Simulation summary

[HISS] BaH2TeO2F4(100) slab (Pmn21), t_film = 4.1 Å: valence band maximum below the vacuum level = 8.2 eV
[vdW-DF] In5GaSb6 (P2), neutral indium-site vacancy (V_In) (site 1 of 3), periodic cell with 24 atoms: computed ε(lowest unoccupied) − ε(highest occupied) = 0.000 eV
[PBEsol] PbO2 (Pnma), lead-site rhenium (Re_Pb), 1 out of 8: energy of substitution = -3.9 eV
[HSE06] In2Ga4PAs5 (Cm): computed maximum gap around the Fermi energy = 1.073 eV, computed ε(lowest unoccupied) − ε(highest occupied) = 1.073 eV
[r2SCAN] cubic PdSe2, palladium-site germanium (Ge_Pd), 1 out of 8: near-Fermi-level density of states (DOS, window half-width ≈ 0.4 eV) = 0.554 states/eV per atom
[r²SCAN+SOC] IrCu2Al4 (Cmmm), Ag substituting for Cu, 12.5% Ag: near-Fermi-level density of states (DOS, window half-width ≈ 0.4 eV) = 0.207 states/eV per atom
[HSE06] Ba2TaN3 (C2/c), (001) surface, 13.2 Å film: conduction band minimum below the vacuum level = 1.3 eV
[r²SCAN+rVV10] MoOCl4 (I4), F substituting for O, 1 in 4: energy of substitution = -0.4 eV
[PBEsol] Ba3SrMg4 (P4/mmm), neutral Mg vacancy (14-fold site), 32-atom cell, from the pure elements: E_f = 0.7 eV
[PBEsol+DMFT] Ba6Ni5O15 (R32), nickel-site gallium (Ga_Ni) (site 2 of 3), 1 out of 5: largest persistent d-electron local moment in the paramagnet = 0.525 μ_B, largest instantaneous d-shell moment m_inst = 1.254 μ_B
[HSE06] MgZn2SSe2 (I-4m2): V/N = 23 Å3/atom
[rSCAN] Y2CI2 (R-3m), sheet, 1 layer: conduction band minimum below the vacuum level = 4.6 eV